Relaxed structures from a DFT study of these cases:
- interstitial O in Ti3SiC2 (P63/mmc)
- a neutral C vacancy in Ti3SiC2 (P63/mmc)
- O trapped at a vacancy of C in Ti3SiC2 (P63/mmc)
- a neutral Si vacancy in Ti3SiC2 (P63/mmc)
- O trapped at a vacancy of Si in Ti3SiC2 (P63/mmc)
- a neutral Ti vacancy in Ti3SiC2 (P63/mmc); the lowest of the inequivalent Ti sites, reconstructed, with one Si atom moved from its own site to a site of Ti
- O trapped at a vacancy of Ti in Ti3SiC2 (P63/mmc); the lowest of the inequivalent Ti sites
- O migration by the interstitial mechanism in Ti3SiC2 (P63/mmc); at rest O takes a site of C and pushes that atom out

They can include metastable forms, forms that only their symmetry keeps from distorting, and reference structures, such as a clean host or a free molecule. Many lattices were held, and may come from another functional. Learned potentials proposed many of the starting structures, and made any amorphous part.

A supercell (64 C, 1 O, 32 Si and 95 Ti atoms), relaxed in r2SCAN:
192
Lattice="6.1402 -10.6352 0 -12.2805 0 0 0 0 -17.6722" pbc="T T T"
Ti -10.732 -2.674 -17.669
C -4.609 -9.756 -16.404
C -1.54 -9.755 -16.399
C 1.54 -9.756 -16.399
C 4.609 -9.756 -16.405
C -6.14 -7.096 -16.398
C -3.072 -7.095 -16.396
C -0.001 -7.09 -16.4
C 3.071 -7.096 -16.397
C -7.675 -4.437 -16.391
C -4.606 -4.437 -16.393
C -1.537 -4.434 -16.401
C 1.535 -4.433 -16.4
C -9.215 -1.777 -16.399
C -6.14 -1.776 -16.39
C -3.067 -1.778 -16.402
C 0 -1.778 -16.41
Ti -6.14 -8.867 -15.285
Ti -3.072 -8.869 -15.286
Ti 0.001 -8.865 -15.287
Ti 3.073 -8.869 -15.286
Ti -7.673 -6.21 -15.282
Ti -4.605 -6.209 -15.281
Ti -1.534 -6.207 -15.287
Ti 1.534 -6.208 -15.288
Ti -9.209 -3.551 -15.279
Ti -6.139 -3.55 -15.281
Ti -3.071 -3.55 -15.279
Ti -0.001 -3.547 -15.288
Ti -10.75 -0.892 -15.289
Ti -7.676 -0.89 -15.28
Ti -4.602 -0.89 -15.28
Ti -1.531 -0.892 -15.288
Si -7.668 -7.983 -13.255
Si -4.61 -7.98 -13.254
Si -1.539 -7.974 -13.257
Si 1.544 -7.973 -13.258
Si -6.136 -5.321 -13.253
Si -3.069 -5.316 -13.254
Si -0.003 -5.309 -13.255
Si 3.07 -5.322 -13.255
Si -7.675 -2.662 -13.253
Si -4.6 -2.664 -13.253
Si -1.534 -2.656 -13.254
Si 1.529 -2.659 -13.254
Si -9.222 -0.001 -13.255
Si -6.136 -0.003 -13.257
Si -3.059 -0.002 -13.255
Si -0.004 0.001 -13.255
Ti -6.14 -8.861 -11.223
Ti -3.071 -8.859 -11.225
Ti 0 -8.857 -11.227
Ti 3.072 -8.86 -11.225
Ti -7.674 -6.201 -11.226
Ti -4.604 -6.2 -11.226
Ti -1.535 -6.197 -11.222
Ti 1.534 -6.197 -11.222
Ti -9.212 -3.542 -11.225
Ti -6.139 -3.544 -11.225
Ti -3.068 -3.541 -11.224
Ti -0.001 -3.54 -11.219
Ti -10.748 -0.883 -11.221
Ti -7.676 -0.883 -11.227
Ti -4.603 -0.884 -11.228
Ti -1.533 -0.883 -11.222
C -4.606 -9.745 -10.112
C -1.536 -9.744 -10.116
C 1.535 -9.744 -10.116
C 4.605 -9.745 -10.111
C -6.14 -7.086 -10.112
C -3.07 -7.084 -10.113
C -0.001 -7.083 -10.114
C 3.069 -7.084 -10.113
C -7.677 -4.428 -10.114
C -4.604 -4.427 -10.113
C -1.535 -4.426 -10.107
C 1.534 -4.426 -10.108
C -9.212 -1.769 -10.113
C -6.14 -1.768 -10.117
C -3.07 -1.769 -10.111
C -0.001 -1.768 -10.11
Ti 0 -10.628 -8.836
Ti 6.139 -10.632 -8.821
Ti -7.676 -7.967 -8.836
Ti -4.606 -7.967 -8.836
Ti -1.532 -7.969 -8.833
Ti 1.531 -7.968 -8.833
Ti -9.213 -5.311 -8.829
Ti -6.141 -5.314 -8.829
Ti -3.069 -5.31 -8.827
Ti 0 -5.308 -8.822
Ti -10.743 -2.653 -8.827
Ti -7.677 -2.655 -8.831
Ti -4.603 -2.654 -8.829
Ti -1.538 -2.652 -8.825
Ti -9.209 0 -8.836
Ti -3.073 0 -8.835
C -3.076 -8.861 -7.554
C 3.073 -8.86 -7.556
C -6.141 -3.542 -7.553
C -7.677 -0.882 -7.551
C -6.141 -8.855 -7.533
C -0.001 -8.854 -7.546
C -7.674 -6.199 -7.544
C -4.609 -6.199 -7.543
C -1.533 -6.195 -7.542
C 1.531 -6.196 -7.542
C -9.213 -3.534 -7.546
C -3.069 -3.533 -7.541
C 0 -3.516 -7.53
C -10.756 -0.883 -7.531
C -4.604 -0.881 -7.55
C -1.525 -0.883 -7.529
Ti -4.578 -9.729 -6.465
Ti 4.575 -9.727 -6.465
Ti -6.142 -1.769 -6.452
Ti -1.531 -9.749 -6.441
Ti 1.527 -9.748 -6.443
Ti -6.143 -7.091 -6.421
Ti -3.071 -7.081 -6.446
Ti -0.001 -7.077 -6.421
Ti 3.067 -7.079 -6.444
Ti -7.681 -4.422 -6.438
Ti -4.604 -4.421 -6.435
Ti -1.54 -4.42 -6.424
Ti 1.54 -4.42 -6.424
Ti -9.213 -1.758 -6.418
Ti -3.068 -1.756 -6.414
Ti 0 -1.783 -6.434
Si -3.136 -10.554 -4.425
Si 3.124 -10.54 -4.426
Si -4.562 -8.072 -4.426
Si 4.557 -8.07 -4.425
Si -1.565 -8 -4.418
Si 1.558 -8.001 -4.418
Si -9.18 -5.332 -4.425
Si -6.152 -5.322 -4.421
Si -3.099 -5.336 -4.425
Si -0.002 -5.264 -4.405
Si -10.621 -2.709 -4.375
Si -7.641 -2.658 -4.427
Si -4.646 -2.652 -4.427
Si -1.634 -2.707 -4.37
Si -6.138 -0.006 -4.421
O -0.002 -1.791 -3.842
Ti -1.528 -9.757 -2.399
Ti 1.524 -9.756 -2.397
Ti -4.564 -9.728 -2.387
Ti 4.561 -9.726 -2.388
Ti -6.143 -7.106 -2.424
Ti -3.074 -7.092 -2.395
Ti -0.002 -7.097 -2.409
Ti 3.07 -7.091 -2.396
Ti -7.668 -4.439 -2.393
Ti -4.617 -4.439 -2.396
Ti -1.564 -4.448 -2.398
Ti 1.562 -4.447 -2.398
Ti -9.182 -1.783 -2.412
Ti -6.142 -1.776 -2.388
Ti -3.1 -1.782 -2.416
Si 0 -1.802 -2.098
C -0.001 -3.52 -1.351
C -10.783 -0.909 -1.377
C -1.5 -0.909 -1.379
C -6.141 -8.874 -1.316
C -3.078 -8.877 -1.284
C -0.001 -8.866 -1.289
C 3.075 -8.876 -1.283
C -7.671 -6.213 -1.294
C -4.612 -6.213 -1.295
C -1.536 -6.21 -1.291
C 1.534 -6.21 -1.291
C -6.141 -3.551 -1.281
C -9.203 -3.548 -1.284
C -3.079 -3.548 -1.287
C -7.674 -0.89 -1.285
C -4.607 -0.89 -1.286
Ti -6.141 -10.628 -0.013
Ti -4.609 -7.978 -0.005
Ti -1.536 -7.983 -0.002
Ti 1.535 -7.983 -0.003
Ti 4.607 -7.978 -0.004
Ti -6.141 -5.326 -0.005
Ti -3.075 -5.324 -0.003
Ti -0.001 -5.316 -0.01
Ti 3.074 -5.325 -0.002
Ti -7.673 -2.665 0
Ti -4.608 -2.665 -0.001
Ti -1.549 -2.673 0.001
Ti -9.212 -0.013 -0.001
Ti -6.14 -0.002 0.002
Ti -3.069 -0.014 -0.003

A supercell (64 C, 1 O, 32 Si and 95 Ti atoms), relaxed in r2SCAN:
192
Lattice="6.1402 -10.6352 0 -12.2805 0 0 0 0 -17.6722" pbc="T T T"
Ti -10.738 -2.661 -17.665
Ti -1.545 -2.66 -17.667
C -4.607 -9.75 -16.395
C -1.54 -9.754 -16.399
C 1.538 -9.754 -16.398
C 4.605 -9.75 -16.395
C -6.141 -7.091 -16.395
C -3.072 -7.091 -16.393
C -0.001 -7.088 -16.396
C 3.07 -7.09 -16.393
C -7.676 -4.432 -16.392
C -4.606 -4.432 -16.394
C -1.538 -4.431 -16.393
C 1.535 -4.43 -16.394
C -9.213 -1.773 -16.397
C -6.141 -1.774 -16.394
C -3.07 -1.773 -16.398
C -0.001 -1.772 -16.396
Ti -6.141 -8.863 -15.28
Ti -3.07 -8.865 -15.284
Ti -0.001 -8.866 -15.286
Ti 3.07 -8.866 -15.283
Ti -7.674 -6.206 -15.281
Ti -4.606 -6.206 -15.281
Ti -1.535 -6.205 -15.284
Ti 1.533 -6.205 -15.284
Ti -9.209 -3.546 -15.28
Ti -6.139 -3.546 -15.284
Ti -3.072 -3.546 -15.28
Ti -0.001 -3.545 -15.28
Ti -10.747 -0.886 -15.281
Ti -7.675 -0.889 -15.282
Ti -4.606 -0.889 -15.281
Ti -1.535 -0.887 -15.28
Si 6.137 -10.634 -13.254
Si -4.607 -7.977 -13.255
Si -1.535 -7.978 -13.256
Si 1.537 -7.978 -13.255
Si 4.607 -7.979 -13.255
Si -6.134 -5.322 -13.252
Si -3.068 -5.316 -13.253
Si 0 -5.318 -13.253
Si 3.065 -5.318 -13.253
Si -7.674 -2.656 -13.252
Si -4.599 -2.66 -13.252
Si -1.541 -2.659 -13.254
Si 1.536 -2.661 -13.254
Si -9.21 0.001 -13.255
Si -6.139 -0.001 -13.253
Si -3.068 -0.003 -13.254
Ti -6.14 -8.86 -11.232
Ti -3.069 -8.863 -11.225
Ti 0 -8.861 -11.23
Ti 3.069 -8.863 -11.226
Ti -7.676 -6.206 -11.226
Ti -4.602 -6.205 -11.226
Ti -1.533 -6.204 -11.229
Ti 1.534 -6.204 -11.229
Ti -9.211 -3.546 -11.225
Ti -6.138 -3.545 -11.226
Ti -3.068 -3.546 -11.224
Ti 0 -3.545 -11.224
Ti -10.743 -0.888 -11.23
Ti -7.675 -0.886 -11.224
Ti -4.604 -0.886 -11.224
Ti -1.537 -0.888 -11.23
C -4.604 -9.748 -10.116
C -1.535 -9.748 -10.114
C 1.534 -9.749 -10.114
C 4.604 -9.748 -10.115
C -6.141 -7.089 -10.118
C -3.07 -7.09 -10.114
C 0 -7.09 -10.109
C 3.07 -7.09 -10.116
C -7.676 -4.432 -10.116
C -4.604 -4.431 -10.113
C -1.535 -4.431 -10.112
C 1.534 -4.43 -10.113
C -9.21 -1.773 -10.115
C -6.14 -1.772 -10.113
C -3.071 -1.773 -10.113
C 0 -1.773 -10.116
Ti -6.14 -10.631 -8.859
Ti -3.072 -10.633 -8.825
Ti 0 -10.633 -8.835
Ti 3.073 -10.633 -8.824
Ti -4.604 -7.982 -8.828
Ti -1.532 -7.974 -8.834
Ti 1.531 -7.974 -8.833
Ti 4.603 -7.982 -8.828
Ti -6.14 -5.319 -8.835
Ti -3.068 -5.317 -8.833
Ti 0 -5.318 -8.833
Ti 3.068 -5.318 -8.834
Ti -7.678 -2.658 -8.832
Ti -4.602 -2.658 -8.83
Ti -1.532 -2.656 -8.825
Ti 1.532 -2.657 -8.827
C -6.14 -8.852 -7.558
C -7.674 -6.207 -7.551
C -6.14 -3.546 -7.556
C -10.733 -0.887 -7.56
C -1.548 -0.888 -7.56
C -3.068 -8.862 -7.547
C -0.001 -8.858 -7.546
C 3.066 -8.861 -7.549
C -4.608 -6.207 -7.55
C -1.534 -6.2 -7.542
C 1.532 -6.2 -7.543
C 0 -3.55 -7.538
C -9.215 -3.542 -7.541
C -3.066 -3.54 -7.537
C -7.683 -0.888 -7.543
C -4.597 -0.888 -7.541
Ti -3.075 -7.099 -6.454
Ti 3.073 -7.099 -6.453
Ti -4.686 -9.796 -6.396
Ti 4.684 -9.795 -6.397
Ti -1.543 -9.746 -6.449
Ti 1.541 -9.746 -6.448
Ti -6.143 -7.081 -6.433
Ti 0 -7.086 -6.421
Ti -7.675 -4.43 -6.443
Ti -4.608 -4.43 -6.442
Ti -1.531 -4.428 -6.44
Ti 1.531 -4.428 -6.441
Ti -9.21 -1.78 -6.41
Ti -6.142 -1.778 -6.449
Ti -3.071 -1.777 -6.405
Ti 0.001 -1.671 -6.431
O -0.002 -0.006 -5.381
Si -3.033 -10.575 -4.405
Si 3.035 -10.553 -4.404
Si -4.551 -7.995 -4.407
Si -1.573 -7.988 -4.413
Si 1.573 -7.992 -4.412
Si 4.534 -8.003 -4.405
Si -9.155 -5.322 -4.419
Si -6.144 -5.335 -4.417
Si -3.12 -5.327 -4.418
Si -0.004 -5.271 -4.399
Si -7.67 -2.66 -4.418
Si -4.619 -2.658 -4.419
Si -1.347 -2.652 -4.359
Si 1.365 -2.658 -4.365
Si -6.144 -0.044 -4.416
Ti -4.571 -9.733 -2.39
Ti -1.525 -9.75 -2.385
Ti 1.52 -9.749 -2.385
Ti 4.565 -9.731 -2.386
Ti -6.144 -7.11 -2.42
Ti -3.07 -7.085 -2.381
Ti -0.001 -7.094 -2.41
Ti 3.065 -7.083 -2.381
Ti -7.673 -4.435 -2.392
Ti -4.611 -4.435 -2.392
Ti -1.542 -4.435 -2.393
Ti 1.539 -4.434 -2.394
Ti -9.226 -1.774 -2.433
Ti -6.142 -1.777 -2.389
Ti -3.057 -1.77 -2.436
Si -0.006 -1.824 -2.131
C -6.142 -8.875 -1.309
C -3.079 -8.875 -1.279
C -0.002 -8.862 -1.282
C 3.075 -8.873 -1.277
C -7.673 -6.208 -1.285
C -4.611 -6.208 -1.287
C -1.534 -6.201 -1.288
C 1.53 -6.2 -1.287
C -9.217 -3.539 -1.296
C -6.141 -3.547 -1.282
C -3.066 -3.537 -1.299
C -0.002 -3.527 -1.3
C -10.791 -0.896 -1.343
C -7.686 -0.893 -1.291
C -4.597 -0.893 -1.292
C -1.497 -0.896 -1.337
Ti -6.142 -10.626 0.002
Ti -7.674 -7.975 0
Ti -4.609 -7.975 -0.002
Ti -1.536 -7.977 0.002
Ti 1.534 -7.977 0.002
Ti -6.141 -5.323 -0.005
Ti -3.072 -5.317 0
Ti -0.001 -5.312 -0.002
Ti 3.069 -5.317 0.001
Ti -7.68 -2.659 -0.008
Ti -4.602 -2.658 -0.009
Ti -9.211 -0.008 0
Ti -6.141 -0.004 0.001
Ti -3.072 -0.008 0.001
